{"compound": "orthorhombic Si2 Ti1 V1", "space_group": "Cmmm, no. 65", "system": "under uniaxial strain of +3% in the [001] direction", "method": "DFT (r2SCAN)", "average volume per atom [Å3/atom]": 14}
{"compound": "cubic ScN", "system": "under an applied pressure of 20 GPa", "method": "DFT (PBEsol)", "N(E) within ~0.2 eV of EF [states/eV per atom]": 0.039}
{"compound": "tetragonal Ca1 H1 Mg1 N1", "space_group": "I41md, no. 109", "system": "ε_biax = +1.5% in the (100) plane", "method": "GLLB-SC", "theoretical lowest direct band-gap energy E_dir [eV]": 3.795}
{"compound": "hexagonal As1 In2 P2 Sc1", "space_group": "P-6m2, no. 187", "system": "under an applied pressure of 4.5 GPa", "method": "PBE+D3(BJ)", "N(E) within ~0.2 eV of EF [states/eV per atom]": 0.222}
{"compound": "orthorhombic Au1 Cd1 In8", "space_group": "C222, no. 21", "method": "RPBE", "N(E) within ~0.2 eV of EF [states/eV per atom]": 0.423}
{"compound": "FePtNi6", "space_group": "Fm-3m", "system": "-1.5% uniaxial strain along [111]", "method": "MACE-MPA-0 (machine-learned potential)", "strain energy per atom [meV per atom]": 2.784, "σ (uniaxial, tension positive) [GPa]": -5.080}
{"compound": "rhombohedral Mo3 Si2 Zr3", "space_group": "R32, no. 155", "system": "ε_biax = +2% in the (0001) plane", "method": "PET-OMAD-S (machine-learned potential)", "average volume per atom [Å3/atom]": 17}
{"compound": "monoclinic Hf1 Ni1 Si4 Ti2", "space_group": "Pm, no. 6", "system": "-3% biaxial strain in (010), no Poisson relaxation", "method": "DFT (PBE)", "N(E) within ~0.2 eV of EF [states/eV per atom]": 0.481}